First-principles data

compound  symmetry  system  theory  ΔHf [eV atom⁻¹]  experimental value
CaAl2Sb2O7  R32  -  HSEsol  -2.4  -
AgGaO₄Zn₂  I4̄2m  -  r2SCAN  -1.4  -
Mn₂S₄Zn  Fd3̄m  -  r2SCAN  -0.9  -
PdTe  P4₂/m  -  r2SCAN  -0.3  PdTe (P63/mmc): formation enthalpy -9 kcal/mol (298 K)
Au₂GaIn  P2₁/m  -  r2SCAN  -0.2  -
BiI₁₀O₃₀Rb₄Tl  C2  -  r2SCAN  -0.7  -
GaLaZn  P6₃mc  -  r2SCAN+rVV10  -0.6  -
N₂TiZr₂  Immm  -  r2SCAN  -1.5  -
Ag₃BiTe₄  R3m  -  r2SCAN+rVV10  0.0  -
SnTb₅Te₄  I4/m  -  PBEsol  -1.3  -
CsO₄PZn  Pna2₁  -  r2SCAN+rVV10  -2.4  -
ErPSe4  P-1  -  r2SCAN+D4  -1.0  -
TbIrSi  Pnma  -  r2SCAN  -1.1  -
Fe  Im3̄m  non-spin-polarized  r2SCAN  1.1  -
Rb2CaCl4  I4/mmm  -  r2SCAN+rVV10  -2.5  -
KSc₃Se₄  P6₃/mmc  -  r2SCAN+rVV10  -1.9  -
C₂SiV₃  P6₃/mmc  -  PBEsol  -0.6  -
RhAs  Pnma  -  PBEsol  -0.5  -
B₂IrMo₂  Pnnm  -  PBEsol  -0.5  -
GaLaPd₂  Pnma  -  r2SCAN  -0.9  -
Cl₂₄MnRh₇Se₃₆  P1  -  r2SCAN+rVV10  -0.5  -
antiperovskite InLa₃O  Pm3̄m  -  r2SCAN+rVV10  -1.6  -
alpha-BaZr(PO4)2  C2/m  -  r2SCAN+rVV10  -3.1  -
NaO₈S₂Y  C2/m  -  r2SCAN+rVV10  -2.2  -